DFT results

- a parallel bilayer of H-WTe2 on HfS2 in AbC AbA stacking, sites lettered from the bottom, anions in capitals, strained to a common lattice: r2SCAN+rVV10 (remark: not checked against measurements; rough, as the gap is nearly or fully closed) spacing of the atomic planes bounding the van der Waals gap 3.290 Å, dipole potential step (upper vacuum relative to lower vacuum) 285.9 mV, rigid-layer shear mode frequency 13.8 cm⁻¹, interlayer breathing frequency ω_LB in the rigid-layer model 26.1 cm⁻¹, interlayer electron transfer (bottom to top) -7.96 ×10¹² cm⁻²
- bilayer of MoSiGeN4 (N-Ge-N-Mo-N-Si-N from the bottom) on WSi2N4 in AbBcBbA BcCaCcB stacking, sites lettered from the bottom, anions in capitals, strained to a common lattice: LDA (remark: not checked against measurements) spacing of the atomic planes bounding the van der Waals gap 2.903 Å, dipole potential step (upper vacuum relative to lower vacuum) 698.0 mV, rigid-layer shear mode frequency 16.4 cm⁻¹, interlayer breathing frequency ω_LB in the rigid-layer model 25.1 cm⁻¹
- a bilayer of HfSSe (Se-Hf-S from the bottom) on HfSSe (S-Hf-Se from the bottom) in AbC AcB stacking, sites lettered from the bottom, anions in capitals: rev-vdW-DF2 (remark: not checked against measurements; sensitive to the choice of valence shells) spacing of the atomic planes bounding the van der Waals gap 3.116 Å
- an antiparallel bilayer of CdCl2 on SnSe2 in AbC AcB stacking, sites lettered from the bottom, anions in capitals, strained to a common lattice: r2SCAN+rVV10 (remark: not checked against measurements) spacing of the atomic planes bounding the van der Waals gap 3.132 Å, dipole potential step (upper vacuum relative to lower vacuum) 64.6 mV, rigid-layer shear mode frequency 14.9 cm⁻¹, interlayer breathing frequency ω_LB in the rigid-layer model 28.8 cm⁻¹, interlayer electron transfer (bottom to top) -1.90 ×10¹² cm⁻²
- AbA BcB-stacked Janus bilayer WSSe (Se-W-S/S-W-Se), at +2% biaxial strain, sites lettered from the bottom, anions in capitals: optB86b-vdW (remark: not checked against measurements; sensitive to the choice of valence shells) spacing of the atomic planes bounding the van der Waals gap 3.003 Å